Formula	Case	Theory	Remark	Result
O–P bond cleavage in adsorbed PO, leaving O* and P*, on θ-CuAl2(001) with Al termination	-	optB88-vdW//rev-vdW-DF2	not checked against measurements	reaction energy with each species adsorbed separately -1.79 eV
amorphous WO3, OH coverage 4.1 nm⁻² (native WOx model)	reaction Ru(tmm)(CO)3 → Ru(tmm)(CO)2* + CO (Ru(tmm)(CO)3 = tricarbonyl(trimethylenemethane)ruthenium) at a full inhibitor layer of butylphosphonic acid (bound by BuPO3H2 + OH* → PC4H10O3* + H2O; 1.4 per nm²), less one molecule per cell,, 1.46 nm² of surface per supercell	rev-vdW-DF2//r2SCAN+rVV10	not checked against measurements; one patch of a glass that a learned potential made	E(adsorbed products) − E(separated reactants) 0.76 eV; energy of the separated products relative to the separated reactants 1.03 eV
RhCl(PF3)(ads) → Rh(PF3)(ads) + Cl(ads) on the Rh(211) surface	-	RPBE//rev-vdW-DF2	this method puts whole depositions too far uphill	reaction energy with each species adsorbed separately -0.30 eV
formation of HI* and Al* from AlI* and H* on the Al-terminated Al3Ti (110) facet	-	optB88-vdW//rev-vdW-DF2	this method puts whole depositions too far uphill	reaction energy with each species adsorbed separately 1.59 eV
Cu2O(100) slab with 5.6 bridge-bonded OH per nm² (native Cu oxide model)	reaction O-H* + HfCpCl3 → O-HfCl3* + CpH (HfCpCl3 = trichloro(cyclopentadienyl)hafnium), 1.43 nm² of surface per supercell	rev-vdW-DF2//r2SCAN+rVV10	not checked against measurements	E(adsorbed products) − E(separated reactants) -0.72 eV; energy of the separated products relative to the separated reactants -0.61 eV; desorption energy of the gaseous by-product 0.11 eV
amorphous HfO2 with 6.7 OH/nm²	reaction O-H* + HfCp(OMe)3 → O-Hf(C5H5)(OMe)2* + MeOH (HfCp(OMe)3 = (cyclopentadienyl)trimethoxohafnium) at a full inhibitor layer of bis(dimethylamino)dimethylsilane (bound by SiMe2(NMe2)2 + H* → SiC4H12N* + C2H7N; 1.7 per nm²), 1.19 nm² of surface per supercell	rev-vdW-DF2//r2SCAN+rVV10	not checked against measurements; includes a rearrangement of the surface; one patch of a glass that a learned potential made	E(adsorbed products) − E(separated reactants) -0.57 eV; energy of the separated products relative to the separated reactants 0.02 eV
the reaction CH2CHCCH2* + O* → CH2CCHCH* + OH* on Ru(10-15)	-	r2SCAN+rVV10//rev-vdW-DF2	not checked against measurements	reaction energy with each species adsorbed separately 0.02 eV
β-Si3N4(10-10) with 4.5 NH2 and 4.5 NH per nm²	etch step (*N)2SiF2 + HF(g) + NH3(g) → (*N)SiF3 + *NH + NH3(g) (HF breaking the Si-N back bond, with NH3 as the proton's relay; once the site has reacted with 1 HF), 1.32 nm² cell	RPBE//r2SCAN+rVV10	not checked against measurements; other bonds change too	ΔE (separated reactants → separated products, best site) -0.78 eV